{"compound": "SnP", "space_group": "I4mm", "method": "DFT-r2SCAN", "remark": "not checked against measurements", "resistivity–mean free path product for transport along a, constant-λ approximation [×10⁻¹⁶ Ω m²]": 8.97, "c-axis ρ₀λ figure of merit in the constant-mean-free-path approximation [×10⁻¹⁶ Ω m²]": 70.2, "(ρ₀λ)_avg, average over transport directions, constant mean free path [×10⁻¹⁶ Ω m²]": 12.6}
{"compound": "Y₃Tl₅", "space_group": "Cmcm", "system": "relaxed using the r2SCAN functional, b the shortest axis and c the longest", "method": "DFT-HSE06", "resistivity–mean free path product for transport along a, constant-λ approximation [×10⁻¹⁶ Ω m²]": 22.5, "ρ₀λ product along b (constant mean free path approximation) [×10⁻¹⁶ Ω m²]": 25.3, "c-axis ρ₀λ figure of merit in the constant-mean-free-path approximation [×10⁻¹⁶ Ω m²]": 23.1, "ρ·λ (constant-MFP model, with ρ taken as 3/Tr σ) [×10⁻¹⁶ Ω m²]": 23.5}
{"compound": "YPtSn", "space_group": "Pnma", "system": "relaxed using the r2SCAN functional, b the shortest axis and c the longest", "method": "LAK", "resistivity–mean free path product for transport along a, constant-λ approximation [×10⁻¹⁶ Ω m²]": 26.0, "ρ₀λ product along b (constant mean free path approximation) [×10⁻¹⁶ Ω m²]": 12.4, "c-axis ρ₀λ figure of merit in the constant-mean-free-path approximation [×10⁻¹⁶ Ω m²]": 25.0, "ρ·λ (constant-MFP model, with ρ taken as 3/Tr σ) [×10⁻¹⁶ Ω m²]": 18.9}
{"compound": "HfGeTe", "space_group": "P4/nmm", "system": "r2SCAN structure", "method": "r²SCAN with spin–orbit coupling", "resistivity–mean free path product for transport along a, constant-λ approximation [×10⁻¹⁶ Ω m²]": 21.7, "c-axis ρ₀λ figure of merit in the constant-mean-free-path approximation [×10⁻¹⁶ Ω m²]": 254, "ρ·λ (constant-MFP model, with ρ taken as 3/Tr σ) [×10⁻¹⁶ Ω m²]": 31.3}